DFT results

HSE06 + Boltzmann transport with a constant relaxation time run on tetragonal B2C2Lu in P4/mbm, r2SCAN structure (remark: the same calculation in r2SCAN missed its lab check on Hall coefficients for a constant mean free path) finished: ordinary RH (B ∥ a, B → 0, 295 K) = -2.29 ×10⁻¹⁰ m³/C, RH (ordinary, B → 0, B ∥ c, T = 295 K, negative if electron-like) = -2.84 ×10⁻¹⁰ m³/C, direction-averaged initial slope dρ_H/dB of the ordinary Hall resistivity at 295 K (negative if electron-like) = -2.47 ×10⁻¹⁰ m³/C